Computed values

Q: What does DFT (r2SCAN) give for the (11-22) surface of Al2W3N6 in P6322?
A: The surface energy is 3.0 J/m².

As measured, FeNi3 (phase not stated) has an ordered moment of 2.91 μB (for Fe). As measured, FeNi3 (fcc) has a saturation magnetisation of 1.265 T (300 K).
Q: What does DFT (r2SCAN) give for FeNi3 in Cmmm, No. 65?
A: The largest atomic moment is 3.12 μB, the magnetisation is 1.38 T, the size of the spin polarisation at Fermi level is 61 % and the lead of parallel spins over the best other order is 48 meV per magnetic atom.